First-principles data

Within r²SCAN, Ti₂Cr₄Ga₃C₃ (titanium chromium gallium carbide) (C2/c) is found to have a mean net atomic charge of Ti from Bader analysis of 1.55 e, a mean net atomic charge of Cr from Bader analysis of 0.96 e, a mean net atomic charge of Ga from Bader analysis of -0.61 e and a mean net atomic charge of C from Bader analysis of -1.70 e. CoGa₂Cl₈ (cobalt gallium chloride) (C2/c) was studied in r2SCAN+U+rVV10, where its mean net atomic charge of Co from Bader analysis equals 1.28 e, its mean net atomic charge of Ga from Bader analysis equals 1.65 e and its mean net atomic charge of Cl from Bader analysis equals -0.57 e. Within r²SCAN, EuCu₆P₂ (europium copper phosphide) (P4/mmm) is found to have a mean net atomic charge of Eu from Bader analysis of 1.45 e, a mean net atomic charge of Cu from Bader analysis of 0.06 e and a mean net atomic charge of P from Bader analysis of -0.91 e. Within r²SCAN, LaRuZn11 (C2/m) is found to have a mean net atomic charge of La from Bader analysis of 1.44 e, a mean net atomic charge of Ru from Bader analysis of -0.77 e and a mean net atomic charge of Zn from Bader analysis of -0.06 e.